First-principles data

chlorine substituted for nitrogen in a stack of orthorhombic Hf₀.₅Zr₀.₅O₂ sandwiched between TiN(111) electrodes with 5.6 extra oxygen atoms per square nanometer, within the electrode, d = 0.9 Å from interface 1, site with 6 Ti bonds, 6.3×10¹³ cm^-2 by DFT-PBEsol (remark: one site in one model; the oxide holds a little charge at the Fermi level; only its sign was checked against measurements) → shift of the electron barrier (positive if the effective work function rises) 0.06 eV
N vacancy in a TaN(001)–a-SiO₂–TaN(001) sandwich containing 4.0 surplus O atoms per nm², in the interfacial atomic layer of the electrode at interface 1, 5 Ta nearest neighbours, areal density 8.0×10¹³ cm⁻² by LAK (remark: one site in one model; only its sign was checked against measurements) → shift of the electron barrier (positive if the effective work function rises) -0.02 eV
N on O's site in a stack of amorphous SiO₂ between Mo(110) electrodes with 1.8 more O per nm², mixed Mo/Si site (2 Mo, 1 Si), 1.5 Å from the electrode's outermost plane at interface 1, 8.9×10¹³ cm⁻² by DFT-PBEsol (remark: one site in one model; includes a wider rearrangement of the stack; only its sign was checked against measurements) → shift of the electron barrier (positive if the effective work function rises) -0.01 eV
F on O's site in a stack of amorphous Al2O3 between TaN(001) electrodes with 4.8 more O per nm², 2.1 Å from the electrode's outer plane at interface 1, at a site bonded to 2 Al + 1 Ta, 8.0×10¹³ per cm² by DFT-PBEsol (remark: one site in one model; only its sign was checked against measurements) → shift of the electron barrier (positive if the effective work function rises) -0.14 eV
Si-substituted Al site in an a-Al₂O₃ stack with TiN(001) electrodes on both sides and 5.2 more O per square nanometre, mixed N/O site (1 N, 5 O), 2.2 Å from the electrode's outermost plane at interface 1, 8.6×10¹³ cm⁻² by DFT-PBEsol (remark: one site in one model; only its sign was checked against measurements) → shift of the electron barrier (positive if the effective work function rises) -0.14 eV
N interstitial in a stack of monoclinic ZrO₂(010) between two TiN(001) electrodes, d = 2.0 Å from the electrode's outermost plane, interface 1, 9.2×10¹³ cm^-2 by LAK (remark: one site in one model; the defect moves or rebonds away from this site; only its sign was checked against measurements) → shift of the electron barrier (positive if the effective work function rises) 0.39 eV
V_O in a TiN(001)/m-HfO₂(010)/TiN(001) stack, in m-HfO₂, 4.4 Å from the outermost atomic plane of the electrode at interface 1, coordinated by 4 Hf, 9.4×10¹³ cm⁻² by hybrid DFT (HSE06) (remark: one site in one model; another form of the defect shifts it differently; only its sign was checked against measurements) → shift of the electron barrier (positive if the effective work function rises) 0.10 eV
Mo vacancy in a stack of amorphous Al2O3 between Mo(110) electrodes with 6.2 more O per nm², within the electrode, d = 4.4 Å from interface 1, site with 14 Mo bonds, 8.9×10¹³ cm^-2 by DFT (r2SCAN) (remark: one site in one model; only its sign was checked against measurements) → shift of the electron barrier (positive if the effective work function rises) 0.01 eV